Within r2SCAN meta-GGA, Ni5SnSi (space group P4/mmm) is found to have a width of the hyperbolic frequency range of 0.00 eV and an average interband ε₂ between 800 and 2500 nm of 63.
Cs3BrCl2 (space group P-3m1) was studied in r²SCAN+rVV10, where its E_above_hull equals 41 meV per atom, its E_coh equals 3.28 eV per atom and its density ρ equals 3.52 g/cm3.
Within r2SCAN meta-GGA, SrAgSn (space group Imm2, no. 44) is found to have an average partial charge on strontium by Bader partitioning of 1.37 e, an average partial charge on silver by Bader partitioning of -0.63 e and an average partial charge on tin by Bader partitioning of -0.74 e.
NiTiTe2 (space group Cmce) was studied in r²SCAN+rVV10, where its Ni–Ni nearest-neighbor distance equals 2.48 Å, its shortest Ni–Te distance equals 2.52 Å and its shortest Ni–Ti distance equals 2.55 Å.
Within r2SCAN meta-GGA, CuBF4 (space group P2_1/c, no. 14) is found to have a hole effective mass along the b axis of 29 m_e and a hole effective mass at 10° from the c* axis of 33 m_e.
Within r2SCAN meta-GGA, YAu4Al2 (space group Pnma) is found to have a worst-axis ρ0λ of 31.1 ×10⁻¹⁶ Ω m².
Within r2SCAN meta-GGA, CaC2O4 (space group Pmna, no. 53) is found to have a conduction-band effective mass of 4.90 m_e.
Within HSE06 hybrid DFT, Na2MgPuS4 (space group P2/m) is found to have a theoretical minimum direct band gap of 1.98 eV.
Within r2SCAN meta-GGA, Sc2NH2 (space group P-3m1, no. 164) is found to have an interband part of Im ε(ω) at a photon energy of 3 eV of 6.1 and an interband part of Im ε(ω) at a photon energy of 5 eV of 4.3.
Within HSE06 hybrid DFT, tetragonal Y2Ge2O7 is found to have a theoretical minimum direct band gap of 5.83 eV and a theoretical band-gap energy (incl. SOC) of 5.82 eV.
Within r2SCAN meta-GGA, VMn4Al3 (space group P4/mmm, no. 123) (remark: metallic, and in good metals electrons carry most of the heat) is found to have a Pugh's ratio B/G of 1.42, a speed of sound (longitudinal) of 5.89 km/s, a shear wave velocity of 3.55 km/s, an average elastic wave velocity vm of 3.92 km/s, a characteristic Debye temperature Θ of 484 K and a glass limit of κ_lat of 1.2 W/(m K).
Si (space group C2/m, no. 12) was studied in r2SCAN meta-GGA, where its average partial charge on silicon by Bader partitioning equals 0.00 e.